With DFT (PBEsol), we obtain for a neutral Ag monovacancy (VAg) (site 1 of 3) in La-Ag-Al compound LaAg6Al6 (space group C2/m) (supercell of 26 atoms) a density of states within about 0.4 eV of the Fermi level of 0.323 states/eV per atom.
With DFT (PBEsol), we obtain for a (100)-oriented surface of CaAl2Se4 (calcium aluminum selenide) (space group I422) (film thickness 11.2 Å) an electron affinity of 3.37 eV.
Calculations on a Te-on-As substitution (TeAs) (site 4 of 4) in AlB3As4 (space group R3m) (site fraction 1/16) with SevenNet-0 (machine-learned potential) yield a substitution energy of 0.68 eV.
With PET-OMat-S (machine-learned potential), we obtain for a Co-on-Mn substitution (CoMn) in G-phase MnAl12 (site fraction 1/4) a substitution energy of 0.36 eV.
Calculations on Ti2Ni2Al (space group P4/mbm) with EAM (force field) yield a bulk modulus of 90 GPa.
Calculations on a Sn-on-In substitution (SnIn) in Mg-Zr-In compound MgZr2In (space group P4/mmm) (site fraction 1/8) with r2SCAN+SOC yield a density of states within about 0.4 eV of the Fermi level of 0.778 states/eV per atom.
With MACE-MPA-0 (machine-learned potential), we obtain for Hf3TiSe8 (hafnium titanium selenide) (space group R-3m) (remark: doubtful: it includes the strain energy of another functional's geometry) a formation energy of -1.28 eV/atom.
Calculations on a Cr-on-Ta substitution (CrTa) in cubic Laves phase TaCo2 (site fraction 1/8) with BLYP (remark: doubtful: it includes the strain energy of another functional's geometry) yield a substitution energy of 0.84 eV.
With DFT (PBEsol), we obtain for a neutral Cl monovacancy (VCl) (site 1 of 2) in Cs4Cl3Br (space group I4/mmm) (supercell of 32 atoms) a net spin moment of the cell of 1 μB and a largest spin moment on one atom of 0.018 μB.
Calculations on a (110)-oriented surface of B2 uranium monoarsenide (film thickness 9.8 Å) with HSEsol yield a computed band gap of 0.00 eV. In the lab, bulk UAs (Fm-3m) shows a band gap of 0 eV (a metal, no gap).
Calculations on the Ir-Nb-Sn compound Ir4NbSn7 (space group Amm2) (middle one of the dopant pairs) with AM05 yield a density of states within about 0.4 eV of the Fermi level of 0.398 states/eV per atom.
With hybrid DFT (HSE06), we obtain for a (11-20)-oriented surface of CaHSBr (space group P6_3mc) (film thickness 4.3 Å) a surface energy of 0.23 J/m2.
With DFT (PBEsol), we obtain for BeSnPBi (space group Cc) a volume of 24.2 Å³/atom.
Calculations on Ca2GeP2 (space group Cmc21) with hybrid DFT (HSE06) (remark: doubtful: it includes the strain energy of another functional's geometry) yield a formation energy of -0.86 eV/atom.
Calculations on a (110)-oriented surface of NaCl-type dysprosium monosulfide (film thickness 3.9 Å) with PET-OMat-S (machine-learned potential) (remark: not the ground state) yield a surface energy of 0.96 J/m2.
With SevenNet-l3i5 (machine-learned potential), we obtain for Ga4AlP4Sb (space group Cm) a volume of 22.4 Å³/atom.